Simulation summary

PBE0-D3(BJ)//ωB97X-D3(BJ) run on process CFBrI(g) + e⁻ → CFI(g) + Br⁺(g) + 2e⁻ (remark: not checked against measurements) finished: reaction threshold energy from thermochemistry at 0 K = 14.05 eV
CCSD(T)//ωB97X-D3(BJ) run on the gas-phase dissociative ionization e⁻ + InMe(NMe2) → InMe⁺ + NMe2 + 2 e⁻ (remark: not checked against measurements) finished: reaction threshold energy from thermochemistry at 0 K = 8.50 eV